First-principles data

crystal; system; theory; remark; result
pristine TiN (100) facet; "C atom (bonded to O and W; one of 5 alike) of intact adsorbed W(CO)6, adsorbed at an areal density of 0.86/nm²"; PBEsol ΔSCF on r2SCAN+rVV10 geometries; "its lab check passed, but had no case like this; a charge-transfer final state, so the main line may lie higher"; core-level C 1s binding energy (from the Fermi level, calibrated to one measured line) 286.52 eV
dissociative (e,2e) reaction of gas-phase WCl5(OH) leading to neutral WCl4(OH) and the Cl⁺ ion; -; r2SCAN-D4//ωB97X-D3(BJ); not checked against measurements; thermochemical threshold energy at 0 K 15.46 eV
a-InGaZnO4 (low density, 4.75 g/cc); O atom (bonded to 1 In and 2 Ga at 1.86 to 2.28 Å), defect-free quenched configuration #2; LAK on r2SCAN geometries; "such values missed their lab check; a learned potential made the glass"; quadrupole coupling C_Q of ¹⁷O 5.88 MHz
freestanding ZnO thin film with (0001) orientation and 2 cation layers derived from the wurtzite structure (P63mc); bare, faces named by its polarization as cut; HSE06 on r2SCAN+rVV10 geometries; "not checked against measurements; the film left that phase as it relaxed, and what it became depends on the search; the k-mesh can miss a band edge"; "ionisation energy (polarization's positive face) 6.09 eV; ionisation energy (polarization's negative face) 6.11 eV; electron affinity (polarization's positive face) 2.91 eV; electron affinity (polarization's negative face) 2.93 eV; calculated band gap (counting any surface states) 3.18 eV"
TiO2 (rutile); (110) film at -3% biaxial strain, space group Imma, the ideal rutile cell's axes a ≤ b; DFT (PBEsol); "the same calculation in r2SCAN+rVV10 missed its lab check; functionals give different space groups; r2SCAN+rVV10 missed a lab check of how strain shifts anatase's soft mode; undoped rutile TiO2 comes out much too soft"; "soft-mode frequency along a 122 cm-1; soft-mode frequency along b 122 cm-1; soft-mode frequency along c 109 cm-1; soft-mode share of the ionic permittivity along a 0.23; soft-mode share of the ionic permittivity along b 0.23; soft-mode share of the ionic permittivity along c 0.44"
bare Ru(0001) versus amorphous SiO2 with 4.1 OH per nm²; "initial uptake of RuO4 after the inhibitor acetylacetone (enol) (100 Pa; a layer with a one-molecule gap in each cell wherever it stays), precursor at 10 Pa"; transition-state theory on rev-vdW-DF2//r2SCAN+rVV10 (no better than guessing on published processes); "this method missed its lab check on sticking probabilities; first steps on ideal surfaces, not a film's selectivity; one patch of a glass that a learned potential made; the limits are for a further step that takes 1 s or no time; the slab has a lower form; this approach missed its lab check on selectivity; uptake on Ru(0001) may be too high"; "lower limit of log10 of the uptake rate on Ru(0001) over that on SiO2 (150 °C) 12.2; lower limit of log10 of the uptake rate on Ru(0001) over that on SiO2 (250 °C) 10.7; lower limit of log10 of the uptake rate on Ru(0001) over that on SiO2 (350 °C) 9.6; upper limit of log10 of the uptake rate on Ru(0001) over that on SiO2 (150 °C) 24.7; upper limit of log10 of the uptake rate on Ru(0001) over that on SiO2 (250 °C) 23.1; upper limit of log10 of the uptake rate on Ru(0001) over that on SiO2 (350 °C) 21.9"
In-Ga-Zn oxide (amorphous, 4:2:3 metal atomic ratio); "Zn atom (bonded to 5 O; 3.73 Å from the defect) at an O vacancy holding one H (charge +1; as H on metal; the missing O was bonded to 2 In and 1 Zn; nearest metals In at 2.0 Å, Zn at 2.1 Å, In at 2.1 Å, Ga at 3.5 Å and In at 3.5 Å)"; r2SCAN meta-GGA; "not checked against measurements; a learned potential made the glass; without the cell's charged background, about 0.2 eV higher per unit of positive charge; with the core hole its sign may differ"; "initial-state Zn 1s binding-energy shift (relative to its element's mean in the defect-free film) -0.06 eV; initial-state Zn 1s binding-energy shift (relative to the same atom without the defect) 0.04 eV"
Co_2 on clean ZrN(100); lowest-energy structure found, unreacted with the surface; r2SCAN+rVV10; this method missed its lab check; "binding energy per atom against isolated adatoms (positive if bound) 0.40 eV; energy to detach one atom as an isolated adatom 0.79 eV; binding energy per atom against free atoms (positive if bound) 3.35 eV"
β-ZrF4 (100) facet; ligand transfer F* + AlCl(CH3)2 → Cl* + AlF(CH3)2, which hands Cl to a top Zr atom (originally bonded to 6 F), cell area 1.54 nm²; r2SCAN+rVV10; -; "zero-point correction to the activation barrier (from the adsorbed state) -0.01 eV; zero-point correction to the transition-state energy (relative to the separated reactants) 0.07 eV; zero-point correction to the adsorption energy before reaction 0.07 eV; zero-point correction to the reaction energy (from the separated reactants to the separated products) 0.00 eV"
bare ruthenium (0001) facet; etch step HCl(g) → Cl (on 3 Ru) + H (on 3 Ru) (HCl breaking its H-Cl bond), cell area 1.01 nm²; r2SCAN+rVV10; -; "zero-point correction to the adsorption energy before reaction 0.03 eV; zero-point correction to the reaction energy (from the separated reactants to the product) 0.02 eV"
Al at the Σ13 (431)[-111] STGB in bcc Mo; one segregated atom for every 1.01 nm² of boundary; RPBE; only its sign in r2SCAN was checked against measurements; Rice-Wang change in the work of separation per solute atom (negative if embrittling) (solute at its most stable site on either fracture surface) -0.76 eV
α-quartz SiO2; Si-site B complexed with F at an interstitial site, charge -1, C1 symmetry, local vibrational mode: the 2nd highest of 4; r2SCAN meta-GGA; its lab check passed, but had no case like this; "harmonic wavenumber 1349 cm-1; harmonic wavenumber (¹⁰B in place of ¹¹B at the defect's B) 1387 cm-1"